Computed values

crystal, space group, method, result
monoclinic BrHSeSr, #12, HSE06 hybrid DFT, calculated smallest direct gap 4.33 eV; calculated band gap including spin-orbit coupling 4.28 eV
hexagonal Au4BiY, #191, r2SCAN meta-GGA, Y 4d partial density of states at the Fermi level per eV per Y atom 0.61; Au 5d partial density of states at the Fermi level per eV per Au atom 0.078; Bi 6s partial density of states at the Fermi level per eV per Bi atom 0.029; Bi 6p partial density of states at the Fermi level per eV per Bi atom 0.50
tetragonal BHf2Pd2Rh4, #139, r2SCAN meta-GGA, imaginary part of the dielectric constant due to interband transitions at 0.5 eV 22; imaginary part of the dielectric constant due to interband transitions at 0.75 eV 26; imaginary part of the dielectric constant due to interband transitions at 1 eV 13; imaginary part of the dielectric constant due to interband transitions at 1.25 eV 13; imaginary part of the dielectric constant due to interband transitions at 1.5 eV 25; imaginary part of the dielectric constant due to interband transitions at 2 eV 30
monoclinic As2FeLiO7, #5, r²SCAN+U, mean Fe spin magnetic moment including the spin polarization it induces 5 μB
triclinic C18H12N6NiS4, #2, r²SCAN+rVV10, hydrostatic pressure coefficient of the energy gap 45.7 meV/GPa; calculated ∂E_g/∂(ln V) -0.69 eV; calculated dE_g^dir/d ln V -0.83 eV; bulk modulus under hydrostatic loading 15.2 GPa
Y5BTe2, Pbam, r²SCAN+rVV10, total magnetic moment per atom 0.12 μB per atom
rhombohedral AlBaPd2, #166, r2SCAN meta-GGA, B_0 58 GPa
monoclinic Cl8Ga3Rb, #12, r²SCAN+rVV10, electron m* (∥ b) 1.2 m₀; effective electron mass at 17° to the a* axis 1.4 m₀; electron effective mass along a direction 17° from [001] 4.1 m₀
tetragonal AsCrPd5, #123, r2SCAN meta-GGA, B_0 160 GPa
YPt2ZnAl, I-4m2, r2SCAN meta-GGA, "bare conduction-electron plasma energy E_p 5.77 eV; minimum principal-axis bare plasma energy ħω_p,min 5.04 eV; lowest-energy plasmon 13.46 eV; plasmonic FOM (−Re ε/Im ε) at 633 nm 0.96; solar absorptivity of the opaque material 32 %; visible transmittance T_vis at a film thickness of 10 nm 43 %"
Au6ZnIn, P4/mmm, r2SCAN meta-GGA, Au 5d partial density of states at the Fermi level per eV per Au atom 0.10; Zn 3d partial density of states at the Fermi level per eV per Zn atom 0.004; In 5s partial density of states at the Fermi level per eV per In atom 0.13; In 5p partial density of states at the Fermi level per eV per In atom 0.52
BaC4O4, I4/mcm, r2SCAN meta-GGA, B_0 53 GPa
Sc3Pd12Ga, P4/mmm, r2SCAN meta-GGA, Sc 3d partial density of states at the Fermi level per eV per Sc atom 0.41; Pd 4d partial density of states at the Fermi level per eV per Pd atom 0.58; Ga 4s partial density of states at the Fermi level per eV per Ga atom 0.15; Ga 4p partial density of states at the Fermi level per eV per Ga atom 0.21
LiPdGa2, Fm-3m, r2SCAN meta-GGA, bare plasma frequency ω_pl 7.32 eV; rms band velocity at the Fermi level 12.1 ×10⁵ m/s; electrical resistivity times electron MFP 11.4 ×10⁻¹⁶ Ω m²
monoclinic Al2LaY6, #12, r2SCAN meta-GGA, elastic tensor component C11 73.9 GPa; elastic tensor component C12 29.0 GPa; elastic tensor component C13 24.0 GPa; elastic tensor component C22 81.8 GPa; elastic tensor component C23 36.7 GPa; elastic tensor component C33 73.8 GPa
monoclinic Ga2IrLa2, #12, r2SCAN meta-GGA, cell volume per atom 24.9 Å³/atom